Computed values

With DFT (PBEsol), we obtain for tetragonal barium tungsten oxide a volume of 16.5 Å³ per atom.

Calculations on SrCuGe2 [Cmcm, orthorhombic] with PET-MAD-S 1.6 (machine-learned potential) yield a bulk modulus of 67 GPa.

With HSE06 hybrid DFT, we obtain for Ga4Se4TeS [Pmm2, orthorhombic] (superlattice with 2/2 periodicity) a volume of 28.6 Å³ per atom.

Calculations on SrCaPd4Al2 [P21/m, monoclinic] (superlattice with 2/2 periodicity) with r2SCAN meta-GGA yield an energy of formation of -0.79 eV per atom.